First-principles data

We ran DFT-r2SCAN on Na5GaGe2 (space group P21/m) and found that its E_f is -0.20 eV/atom. When monoclinic Ba₄Cd₂As₃P (space group Cm) is calculated with PET-OMat-S (machine-learned potential), the E_f is -0.87 eV/atom. When monoclinic Na₄Al₂Sc₂Te₃Se₅ (space group Cm) is calculated with PET-OMat-S (machine-learned potential), the E_f is -1.10 eV/atom. We ran DFT-HSE06 on cubic magnesium beryllium carbide (Mg₃BeC₂) (space group Pn-3m) and found that its E_f is 0.33 eV/atom. When orthorhombic Mg₂Co₄As₃P (space group Amm2) is calculated with DFT-r2SCAN (remark: doubtful), the E_f is -0.31 eV/atom. We ran MS0 on Nb2MoWO10 (space group P-4m2) and found that its E_f is -2.39 eV/atom. We ran SevenNet-l3i5 (machine-learned potential) on rhombohedral magnesium zinc oxide (Mg₂Zn₅O₇) (space group R-3m) and found that its E_f is -1.70 eV/atom. When orthorhombic intermetallic Ta₃W₂Mo (space group Cmmm) is calculated with DFT-r2SCAN, the E_f is -0.13 eV/atom.